First-principles data

crystal; system; theory; remark; result
a-Si3N4 with an areal density of 4.3 per nm² for NH2 and 4.3 per nm² for NH; "reaction Ru(tmm)(CO)3 → Ru(tmm)(CO)2* + CO (Ru(tmm)(CO)3 = tricarbonyl(trimethylenemethane)ruthenium) at a full inhibitor layer of CF3COOH (bound by CF3COOH + NH2* → C2O2F3* + NH3; 3.4 per nm²), less one molecule per cell,, 1.16 nm² cell"; r2SCAN+rVV10; "not checked against measurements; its edge-sharing tetrahedra may be unusually reactive; one patch of a glass that a learned potential made; the slab has a lower form"; "reaction energy (from the separated reactants to the adsorbed products) 0.63 eV; reaction energy (from the separated reactants to the separated products) 0.78 eV"
elementary step Cu(CH3C(O)CHC(CH2)O)(ads) → Cu(ads) + CH3C(O)CHC(CH2)O(ads) on the Cu(111) surface; -; optB88-vdW//rev-vdW-DF2; this method puts whole depositions too far uphill; reaction energy (each species adsorbed separately) 0.44 eV
TiN(111) + 1 ML O (next-layer N sites) + 1/3 ML H (on O); "reaction C5H13O2Si* + H* → C3H8 + C2H6O2Si* at a full inhibitor layer of trimethoxy(propyl)silane (bound by Si(nPr)(OMe)3 + H* → SiC5H13O2* + CH4O; 1.8 per nm²), 1.62 nm² cell"; RPBE//r2SCAN+rVV10; "r2SCAN+rVV10 missed its lab check on layers' densities and losses; the gaseous product is hardly bound there"; reaction energy (to the adsorbed products) 1.62 eV
BNB* → BN* + B* on Mo(321); -; rev-vdW-DF2; not checked against measurements; reaction energy (each species adsorbed separately) -0.60 eV
α-cristobalite SiO2(101) with 4.9 single silanols per nm²; "reaction O-Hf(NEtMe)3* → O-Hf(NEtMe)(NMeCHMe)* + HNEtMe (hydrogen transfer between ligands; following O-H* + Hf(NEtMe)4 → O-Hf(NEtMe)3* + HNEtMe; the grafted Hf is bonded to one O and one OH of the surface), 1.63 nm² cell"; ωB97M-V//r2SCAN+rVV10; "not checked against measurements; other bonds change too"; "reaction energy (to the separated products) 1.95 eV; reaction energy (to the adsorbed products, before desorption) 0.57 eV; desorption energy of the gaseous product 1.38 eV"
*SiF3I → *SiF2I + *F on the Ni/Si-terminated NiSi(111) facet; -; RPBE//rev-vdW-DF2; not checked against measurements; reaction energy (each species adsorbed separately) -1.02 eV
the reaction CH3* → CH2* + H* on Si-terminated NiSi2(111); -; RPBE//rev-vdW-DF2; not checked against measurements; reaction energy (each species adsorbed separately) 1.15 eV
Si(100) 2×1 with both atoms of every dimer bearing one H; "etch step (*Ge)2(*SiH)SiH + H(g) → (*Ge)2SiH2 + *SiH• (H• breaking the Si-Si dimer bond; Ge in place of two of the site's Si neighbours), 1.18 nm² cell"; ωB97M-V//r2SCAN+rVV10 with a CCSD(T) cluster correction; not checked against measurements; reaction energy (from the separated reactants to the product) -1.24 eV
O-precovered Ru(0001) (11.8 × 10¹⁴ O cm⁻²): N2* → 2 N*; 1.02 nm² cell; r2SCAN+rVV10//rev-vdW-DF2; not checked against measurements; reaction energy (each species adsorbed separately) 0.99 eV
AlClI(ads) → AlCl(ads) + I(ads) on Al-terminated θ-phase CuAl2(001); -; RPBE//rev-vdW-DF2; this method puts whole depositions too far uphill; reaction energy (each species adsorbed separately) 0.30 eV
amorphous Al2O3 with 7.2 OH per nm²; reaction O-H* + BuCN → O-(BuCN·H)* (BuCN = pentanenitrile), 1.11 nm² cell; HSE06-D3(BJ)//r2SCAN+rVV10; "not checked against measurements; one patch of a glass that a learned potential made; the slab has a lower form"; reaction energy (from the separated reactants to the adsorbed products) -0.80 eV
BNB* → BN* + B* on Ir(211); -; RPBE//rev-vdW-DF2; not checked against measurements; reaction energy (each species adsorbed separately) -0.61 eV